Task: estimate the MS0 result for Sc substituting for Hf in full-Heusler HfNi2Sn in Fm-3m (1 in 8).
Answer: density of states within about 0.4 eV of the Fermi level 0.510 states/eV per atom